Computed values

SrPb2SiCl2 in Immm | r2SCAN+rVV10 | lowest zone-centre optic mode frequency (negative when imaginary) 38.14 1/cm
YLuNi2Sb2 in P-4m2, no. 115, 1:1 superlattice | PET-OMat-S (machine-learned potential) | formation energy from the elements -0.89 eV per atom
NiAg8 in I4/mmm, no. 139 | DFT-HSE06 | formation energy from the elements 0.10 eV per atom
Al3Ga2As5 in Imm2 | DFT-PBEsol | formation energy from the elements -0.39 eV per atom
ordered Mg0.5Cd0.25Hg0.25Se in I-42m, no. 121 | PET-OMat-S (machine-learned potential) | atomic volume 28.6 Å3/atom
ZrGaAl in P4/nmm | DFT-PBEsol | intrinsic resistivity at 300 K 24.8 μΩ cm
Ta5Fe in P4/mmm, -1.2% biaxial strain in the (100) plane | DFT-r2SCAN (remark: without LO-TO splitting) | top zone-centre optical mode 235 1/cm
TaVC2 in P4/mmm, no. 123 | BEEF-vdW | density of states within about 0.4 eV of the Fermi energy 0.531 states/eV per atom | maximum zone-centre phonon frequency ω_max of the modelled cell 677.2 1/cm | energy relative to the composition-weighted average of TaC and VC in their Fm-3m forms 44.28 meV atom⁻¹
CsC2N2Br in R-3m, no. 166 | WC | theoretical band gap 5.40 eV
ZrIrCuZn in I-4m2, no. 119 | r2SCAN+D3(BJ) | formation energy from the elements -0.44 eV per atom
Zr3Se5Te in P3m1, no. 156 | HSE06+D3(BJ) | density of states within about 0.2 eV of the Fermi energy 0.093 states/eV per atom
BaAu2SnSe4 in I222, no. 23 | PET-OMat-S (machine-learned potential) | lowest zone-centre optic mode frequency (negative when imaginary) 22.40 1/cm